DFT results

Task: estimate the r²SCAN+rVV10 shifted to the HSE06 gap result for Pa₂LiKS₆ (space group R3, rhombohedral).
Answer: static refractive index n(0) 2.62, high-frequency dielectric constant 6.87, n at 589 nm 3.07, optical anisotropy Δn in the long-wavelength limit 0.030, 589 nm birefringence 0.042 and photon energy at which the direct absorption coefficient reaches 1 μm⁻¹ 2.54 eV

Q: What does DFT (r2SCAN) give for AlIrRuY₂ (space group Imm2, orthorhombic)?
A: The calculated band gap with SOC is 0.00 eV.

Task: estimate the r²SCAN+rVV10 result for PbTl₄Br₆ (space group R-3c, rhombohedral).
Answer: calculated smallest direct gap 3.28 eV and calculated band gap with SOC 2.71 eV

Task: estimate the DFT (r2SCAN) result for In₂CuPd₈ (space group C2/m, monoclinic).
Answer: Drude plasma frequency 4.53 eV, square root of the mean-square Fermi velocity 5.65 ×10⁵ m/s, product of resistivity and mean free path 15.0 ×10⁻¹⁶ Ω m², smallest intraband plasma frequency 3.98 eV, ω_p,max 5.06 eV and ρλ along the most favorable axis 13.2 ×10⁻¹⁶ Ω m²

Task: estimate the DFT (r2SCAN) result for CaMg2Sn2 (space group I4/mmm).
Answer: average interband contribution to Im(ε) in the 800–2500 nm range 9.9

Q: What does DFT (r2SCAN) give for Pd₈Ca₂As (space group Amm2, orthorhombic)?
A: The real part of the dielectric constant at a wavelength of 633 nm is -6.9 and the Im(ε) at 633 nm is 20.

Q: What does DFT (r2SCAN) give for ZnBiF₆ (space group R-3, rhombohedral)?
A: The principal component of the electric field gradient at the bismuth site is -1.93 ×10²¹ V/m², the asymmetry parameter of the electric field gradient at Bi is 0.00, the magnitude of C_Q(Bi) is 19.7 MHz, the highest NQR transition frequency for Bi is 3.28 MHz, the principal component of the electric field gradient at the zinc site is -0.60 ×10²¹ V/m² and the asymmetry parameter of the electric field gradient at Zn is 0.00.

Q: What does r²SCAN+rVV10 give for Cs4NdPm3Se8 (space group R-3m)?
A: The electron band mass is 0.49 m0.

Task: estimate the DFT (r2SCAN) result for K4Eu2UGe4O16 (space group P-1).
Answer: calculated band-gap energy 0.69 eV

Task: estimate the r²SCAN+rVV10 result for Bi₂RhBa (space group Cmcm, orthorhombic).
Answer: number of 6p electrons per bismuth atom in filled states 3.6 and Bi 6p-band center vs. E_F (occupied states) -2.77 eV

Task: estimate the r²SCAN + SOC result for CoMn₂Sb (space group Imm2, orthorhombic).
Answer: orbital magnetic moment of cobalt with spins along the b axis 0.081 Bohr magnetons and m_L(Co) with spins along the a direction 0.079 Bohr magnetons

Task: estimate the DFT (r2SCAN) result for Ga₃Ta₂Y₄C₃ (space group C2/c, monoclinic).
Answer: number of 2p electrons per carbon atom in filled states 3.3 and C 2p-band center vs. E_F (occupied states) -3.03 eV

Task: estimate the DFT (r2SCAN) result for Zr(SO4)2 (space group Pnma).
Answer: E(VB) − E(VB−1) 0.00 eV

Q: What does r²SCAN+U shifted to the HSE06 gap give for Ba2V3HP6O22 (space group P-1)?
A: The photon energy at which the direct absorption coefficient reaches 1 μm⁻¹ is 3.17 eV, the calculated energy difference ΔE (absorption onset minus band gap) is 0.02 eV, the photon energy at which the direct absorption coefficient reaches 10 μm⁻¹ is 5.41 eV, the α at 589 nm (direct transitions only) is 0.00 per μm and the ideal solar cell efficiency for a 0.5 μm thick absorber with direct absorption only is 2.3 %.

Task: estimate the DFT (r2SCAN) result for Ga₄Au₃NiY₂ (space group P-4m2, tetragonal).
Answer: σ_abs/V for a small spherical nanoparticle in water at λ = 400–700 nm 21 μm²/μm³ and σ_abs/V for a small spherical nanoparticle in water at λ = 700–1350 nm 6.0 μm²/μm³

Task: estimate the DFT (r2SCAN) result for NpGdO₅ (space group C2/c, monoclinic).
Answer: average gadolinium spin moment with its induced spin polarisation included 7 Bohr magnetons